DFT results

amorphous lead gallium tellurium oxide (Ga/(Pb+Ga+Te) = 0.4, Te/(Pb+Ga+Te) = 0.14) | r²SCAN+rVV10 (remark: a learned potential made the glass; this method failed its lab check; its conductivities tend to be low) | 100 K thermal conductivity by the Allen-Feldman (AF) method: 0.240 W/mK | 150 K thermal conductivity by the Allen-Feldman (AF) method: 0.300 W/mK | 200 K thermal conductivity by the Allen-Feldman (AF) method: 0.341 W/mK | 250 K thermal conductivity by the Allen-Feldman (AF) method: 0.369 W/mK | 400 K thermal conductivity by the Allen-Feldman (AF) method: 0.413 W/mK | 500 K thermal conductivity by the Allen-Feldman (AF) method: 0.426 W/mK